With DFT (PBE), we obtain for Heusler Ni2ZrAl a magnetic moment of 0.00 μB/atom.
Calculations on W18O49 [P2/m] with r2SCAN0 yield a magnetic moment of 0.01 μB/atom.
With r2SCAN0, we obtain for CoGa3 [No. 136] a magnetic moment of 0.25 μB/atom.
Calculations on MoBr3 [No. 59] with SCAN (remark: in its own antiferromagnetic order) yield a magnetic moment of 0.00 μB/atom.
With revTPSS, we obtain for IrSi3 [No. 186] a magnetic moment of 0.00 μB/atom.
With BEEF-vdW, we obtain for Heusler Co2TiGa a magnetic moment of 0.25 μB/atom. Experiment gives it a saturation moment per atom of 0.188 μB (L2_1).
With rVV10, we obtain for bcc Fe [No. 229] a magnetic moment of 2.12 μB/atom. In the lab, it shows a saturation moment per atom of 2.22 μB (from saturation magnetisation).
Calculations on TmNi2B2C [No. 139] with r2SCAN0 (remark: 4f moments left out) yield a magnetic moment of 0.03 μB/atom.